Calculated properties

Si dangling bond back-bonded to two N and one O near the Si4O5N2/Si(001) interface, 1.9 Å into the amorphous Si4O5N2 from interface 1, total charge 0, reaction: Si• + NH3 → Si-NH2 + H | HISS + transition-state theory with a kT/h prefactor (remark: one path at one site in one model; the bonds that change differ from those named; the released atom ends up bonded, not free; not checked against measurements) | log10 k_r (s⁻¹, ZPE-corrected, T = 125 °C) -5.2 | log10 k_r (s⁻¹, ZPE-corrected, T = 400 °C) 2.4